Simulation summary

We ran r2SCAN+rVV10//rev-vdW-DF2 on the reaction 3 IrCl(CO)3(g) + 13/2 SiH3N(CH3)2(g) → Ir3Si5(s) + 13/2 CH3NCH2(g) + 3/2 SiCl2(g) + 9 CO(g) + 13 H2(g) (remark: this method missed its lab check, putting depositions too far uphill) and found that its ZPE-uncorrected reaction energy (electronic energies only) is 10.68 eV, its ΔG at 200 °C with each gas at 1 bar is -3.69 eV, its ΔG at 300 °C with each gas at 1 bar is -6.25 eV and its ΔG at 400 °C with each gas at 1 bar is -8.82 eV.
We ran ωB97M-V//r2SCAN+rVV10 on the reaction [C2H3O2]* + RuCp2 → C5H5* + [C2H3O2]Ru(C5H5) (RuCp2 = bis(cyclopentadienyl)ruthenium) at a full inhibitor layer of acetic acid (bound by AcOH + OH* → C2H3O2* + H2O; 3.4 per nm²), less one molecule per cell, on amorphous SiO2 surface bearing 4.1 OH groups per nm² (1.45 nm² surface unit cell) (remark: not checked against measurements; from a constrained structure, not a true saddle; one patch of a glass that a learned potential made; the slab has a lower form) and found that its energy of the transition state with respect to the separated reactants is 2.58 eV and its activation energy from the adsorbed state is 3.27 eV.